Calculated properties

With HSE06 hybrid DFT, we obtain for Hf2TiCrN4 [Pmm2, No. 25] (-1.6% biaxial strain in the (100) plane) a magnetic moment of 0.3 μB/atom.
Calculations on CrVZrN3 [P3m1, No. 156] with DFT (PBEsol) yield a magnetic moment of 0.4 μB/atom.